Within DFT-PBEsol, Sr2HfSnO6 (space group P4/m) is found to have a calculated band gap of 3.55 eV.

Bi2TaNbO8 (space group Pm) (+3% uniaxial strain along [100]) was studied in PBE0@PBE, where its calculated band gap equals 4.22 eV.

Within DFT-PBEsol, Ge2Si (space group I-4m2) (+2% biaxial strain in the (001) plane) (remark: doubtful: the gap is so narrow that the bands may be crossed or inverted) is found to have a calculated band gap of 0.12 eV.

Within DFT (LDA), ZrHf5N6 (space group C2/m) is found to have a calculated band gap of 0.00 eV.

VMoS2Te2 (space group P3m1) was studied in r2SCAN+rVV10, where its calculated band gap equals 0.00 eV.

Mg2CdO3 (space group C2/m) (+1.5% biaxial strain in the (100) plane) was studied in HSE06@PBE, where its calculated band gap equals 3.39 eV.

Within DFT-PBE, GeSi2 (space group P-3m1) (+1.2% uniaxial strain along [1-100]) (remark: doubtful: the k-points may have missed a band edge, or a crossing of bands) is found to have a calculated band gap of 0.57 eV.

Within DFT (LDA), SbScSe2Te (space group R3m) is found to have a calculated band gap of 0.48 eV.

WMoS3Se (space group P3m1) (+1.6% biaxial strain in the (0001) plane, other dimensions held) was studied in HSE06@PBE, where its calculated band gap equals 0.67 eV.

Within DFT-r2SCAN, tetragonal perovskite SRO (space group I4/mcm) (+2.4% uniaxial strain along [100], other dimensions held) is found to have a calculated band gap of 0.00 eV. In experiments on unstrained SrRuO3 (phase not stated), the band gap is 0 eV (metallic, no gap).

Within PW91, a sheet of W3MoSe8 (on the lattice of W3MoS8) is found to have a calculated band gap of 1.40 eV.

Within PBE0@PBE, lithium niobate (space group C2/c) is found to have a calculated band gap of 6.31 eV. When LiNbO3 (R3c) is measured, the band gap is 4.0 eV (approximate value).

Within DFT-PBEsol, ZrNb4VN6 (space group P3m1) (at 12 GPa) is found to have a calculated band gap of 0.00 eV.

Within DFT-PBE, Sb3GaAs4 (space group P3m1) is found to have a calculated band gap of 0.00 eV.

Within DFT (LDA), Mg2CdZnO4 (space group C2/m) (-2% biaxial strain in the (100) plane) is found to have a calculated band gap of 0.84 eV.

Within r2SCAN+rVV10, W3MoO12 (space group P4) (-2% biaxial strain in the (001) plane) is found to have a calculated band gap of 1.34 eV.